Calculated properties

ordered In0.6Ga0.4As (11-20) surface in Cm, monoclinic, film 6.3 angstroms in thickness by WC (remark: doubtful: it includes the strain energy of another functional's geometry) -> surface energy per unit area 0.60 J m-2
chalcopyrite AgGaS2 in I-42d, (110) surface, 4.1 Å film by HSE06@PBE -> computed smallest direct gap 3.718 eV [measured: bulk AgGaS2 (chalcopyrite, I-42d): band gap = 2.63 eV (direct)]
FeMn in Pm-3m, cubic by LAK -> DOS within ~0.4 eV of E_F 0.995 states/eV per atom, degree of spin polarisation around E_F -71.61 %, maximum spin magnetic moment on a single atom 3.672 Bohr magnetons
Li5VP2O9 in I4/mcm, tetragonal by r2SCAN meta-GGA -> maximum spin magnetic moment on a single atom 1.889 Bohr magnetons
epsilon-TaN (10-10) surface in P-62m, hexagonal, film 12.0 angstroms in thickness by DFT (PBEsol) -> work function φ 4.44 eV [measured: TaN (phase not stated): work function = 4.3 eV (film, approximate, gate metal)]
TiMo3Al2C2 in P3m1, trigonal, neutral Ti vacancy, 32 atoms per supercell, pure elements as reference by DFT (PBEsol) -> ΔE_f 4.57 eV
α-quartz GeO2 (0001) surface, film 15.2 angstroms in thickness by r2SCAN meta-GGA -> conduction band minimum below the vacuum level 4.45 eV
ε-GaTe, free-standing 2D crystal, 3-layer by HSE06@PBE -> ionization potential (IP) 5.03 eV [measured: GaTe (C2/m): ionisation energy = 4.95 eV]